DFT results

HSE06+D3 run on As2Ga4GeTe (space group I-42m, #121) finished: V/N = 23.8 Å³/atom
DFT-r2SCAN run on Er4Pd7Ga6 (space group Im-3m) (remark: 4f moments left out) finished: net magnetic moment μ = 0.00 μB/atom
r2SCAN+U run on Cr4La3O12Sm (space group Pm, #6) finished: density = 6.87 g/cm3, energy relative to the most stable decomposition products = 5 meV atom⁻¹
Boltzmann equation in r2SCAN, with Al's mass set to 3 run on AlN2Sc3 (space group P6_3/mmc, #194), temperature: 300, mass of: Al, mass: 3.0 (remark: without scattering by electrons; metallic, and in good metals electrons carry most of the heat; the lattice part leaves out scattering by electrons, so may be too high) finished: r2SCAN lattice thermal conductivity κ_lat in the b direction at 300 K from the Boltzmann transport equation with one element's mass altered = 20.49 W/(m K), c-axis lattice thermal conductivity at 300 K from the Boltzmann transport equation in r2SCAN with the atomic mass of one element altered = 10.20 W/(m K)